Calculated properties

AmCl$_3$·6H$_2$O [P2/c, no. 13]
functional: r2SCAN+rVV10
nearest neighbours (O–H): 0.97 Å
nearest neighbours (H–Cl): 2.15 Å
nearest neighbours (Am–O): 2.43 Å

Ca$_2$Na$_3$O$_6$Pu [C2/m, no. 12]
functional: r2SCAN+U
field gradient Vzz (Ca): 2.40 ×10²¹ V/m²
field gradient's asymmetry (Ca): 0.10
quadrupole coupling size (Ca): 2.36 MHz
highest NQR line (Ca): 0.506 MHz